Simulation summary

| Crystal | Symmetry | Case | Method | Remark | Result | experiment |
|---|---|---|---|---|---|---|
| 2H-SZn | - | (11-20) surface, 3.8 Å film | GGA-PBE | - | E_vac − E_CBM 3.21 eV | SZn (cubic, F-43m): electron affinity 3.9 eV (298 K) |
| double perovskite Ba2ScNbO6 | Fm-3m | Ti substituting for Nb, 1 in 4 | r²SCAN | doubtful | net magnetic moment of the simulation cell (spin only) 0.320 Bohr magnetons; largest on-site spin moment 0.027 Bohr magnetons | - |
| HfNbO8V2 | Pmmm, No. 47 | - | PBE+U | - | DOS near E_F (about ±0.4 eV) 0.163 states/eV per atom; spin polarization near the Fermi level 89.66 %; largest on-site spin moment 1.560 Bohr magnetons | - |
| CuNiSb2 | P-3m1, No. 164 | (11-20) surface, 6.1 Å film | r²SCAN | - | surface energy 0.93 J/m2 | - |
| Ta2O5 | Cmmm | (010) surface, 13.1 Å film | AM05 | - | E_vac − E_CBM 4.51 eV | Ta2O5 (phase not stated): electron affinity 3.3 eV |
| stishovite (SiO2) | P42/mnm | N substituting for O, 1 in 16 | PBE+D3 | doubtful: it includes the strain energy of another functional's geometry | substitutional energy 4.42 eV | - |
| AgTeTl | Pnma, No. 62 | (010) surface, 9.7 Å film | HSE06@PBE | - | computed E_gap 1.52 eV | - |
| Al4RhRu3 | Im-3m, No. 229 | Ni_Rh defect, 1 in 4 | r²SCAN | - | DOS near E_F (about ±0.4 eV) 0.615 states/eV per atom | - |